Calculated properties

* Ta2Ge3 in I4/mmm: DFT-PBEsol energy of formation -0.15 eV per atom
* Pt4AlGa3 in Im-3m: rSCAN (remark: doubtful: it includes the strain energy of another functional's geometry) energy of formation -0.61 eV per atom
* carbon dioxide phase I: MACE-MPA-0+D3(BJ) (machine-learned potential) energy of formation -1.52 eV per atom
* NaAg$_3$TiS$_4$ in P$\bar{4}$3m: PET-MAD-S 1.6 (machine-learned potential) energy of formation -0.84 eV per atom
* Zr2CoAl8 in P4/mmm: SCAN energy of formation -0.51 eV per atom
* LiSr$_2$CuSb$_2$ in P$\bar{6}$m2: DFT-PBEsol energy of formation -0.82 eV per atom
* Se$_2$S in C2: r²SCAN+D4 energy of formation 0.00 eV per atom
* Mg$_2$Hg$_3$Zn$_3$Te$_8$ in P3m1: DFT-PBEsol energy of formation -0.38 eV per atom
* MoCoP in P$\bar{6}$2m: MACE-MPA-0 (machine-learned potential) energy of formation -0.62 eV per atom
* half-Heusler NbRuSb in F-43m: DFT-PBEsol energy of formation -0.41 eV per atom
* Y$_2$Zn$_2$AsSbO$_2$ in P4mm: DFT-r2SCAN energy of formation -1.95 eV per atom
* orthorhombic lanthanum tantalate: DFT-HSE06 energy of formation -3.36 eV per atom
* V$_3$CrW$_2$ in Amm2: RPA@r²SCAN energy of formation -0.05 eV per atom
* TaCoNi in Imma: SevenNet-l3i5 (machine-learned potential) energy of formation -0.27 eV per atom
* TiMo$_2$SiC$_4$ in P3m1: DFT (LDA) (remark: doubtful: it includes the strain energy of another functional's geometry) energy of formation 0.20 eV per atom
* BaAs$_2$Bi in C2/m: DFT-PBEsol energy of formation -0.52 eV per atom
* iron disilicide in Fm$\bar{3}$m: DFT-PBEsol energy of formation -0.38 eV per atom [observed: FeSi2 (β, Cmce): formation enthalpy = -81.2 kJ/mol]
* GaIn$_4$As$_3$Bi$_2$ in R3m: vdW-DF2 energy of formation -0.13 eV per atom
* Ba$_5$Au$_2$O$_8$ in I4/mmm: WC energy of formation -2.11 eV per atom
* Al$_8$Ge in I4/mmm: PET-MAD-S 1.6 (machine-learned potential) energy of formation 0.07 eV per atom
* ScInAuAl in Pmmm: PET-MAD-S 1.6 (machine-learned potential) energy of formation -0.51 eV per atom
* Zr$_3$O$_2$S in P6$_3$/mmc: MACE-MPA-0 (machine-learned potential) energy of formation -2.09 eV per atom
* Rh2AgGa3 in P4/mmm: DFT-PBEsol energy of formation -0.44 eV per atom
* Sr$_4$InGa$_5$Si$_2$ in Imm2: r²SCAN+D3(BJ)-ATM energy of formation -0.55 eV per atom